DFT results

At the WC level, KNbO3 in Amm2 (+3% shear strain between [001] and [100]) (remark: doubtful: the cells may differ in a second way, such as a distortion that only some of them made, so their differences needn't come from the stated change) shows a calculated E_g (direct) of 3.159 eV. According to HSE12s, WRu3CoSi5 (tungsten ruthenium cobalt silicide) in No. 99 ((001)-plane biaxial strain: +1.2%) has a calculated E_g of 0.00 eV. At the r²SCAN level, Ca4Ag3Ge (calcium silver germanide) in No. 166 (at 1.5 GPa) shows a volumetric change of -3.182 %. At the HSEsol level, GeNiTi half-Heusler (+2.4% [111] uniaxial strain) shows an electron band mass of 0.63 m0.